Simulation summary

a-InGaZnO4 cooled at a rate of 3 × 10¹² K/s, O atom (bonded to 2 In and 1 Ga; 3.55 Å from the defect) at interstitial H (charge -1; as a hydroxyl; nearest metals Ga at 2.4 Å, Zn at 2.5 Å, Zn at 2.9 Å, Zn at 2.9 Å and Ga at 3.1 Å) by r²SCAN (remark: such values missed their lab check; a learned potential made the glass; metals trap two of the electrons, and in HSE06 such forms are almost never as stable as charge +1) => oxygen-17 quadrupolar coupling C_Q 4.38 MHz, electric field gradient asymmetry parameter 0.62